Computed values

α-HgS / r²SCAN+D3(BJ) (remark: doubtful: two programs disagree under rev-vdW-DF2) / computed smallest direct gap: 1.723 eV; vs observed: band gap = 2.0 eV (red form)
InAgHg$_2$Se$_4$ [I$\bar{4}$2m, #121] / PET-OMAD-S (machine-learned potential) / shear modulus (Hill average): 14.52 GPa / Young's modulus (Hill average): 39.81 GPa / elastic constant C11: 62.49 GPa / elastic constant C12: 46.58 GPa / elastic constant C13: 45.77 GPa / elastic constant C33: 60.65 GPa
La4S4TeSe [C2/m] / DFT-PBEsol / shear modulus (Hill average): 14.02 GPa / Young's modulus (Hill average): 38.38 GPa / highest zone-centre vibration of the computed cell: 288.8 cm⁻¹ / energy of mixing from La2S2Te and La2S2Se in the Immm structure: 8.71 meV/atom / Poisson's ratio (Hill average): 0.369 / longitudinal speed of sound in a polycrystal: 3.909 km/s
VHfSi$_2$O$_7$ [C2, #5], pressurized to 1.5 GPa / DFT-r2SCAN / largest spin moment on one atom: 2.395 μB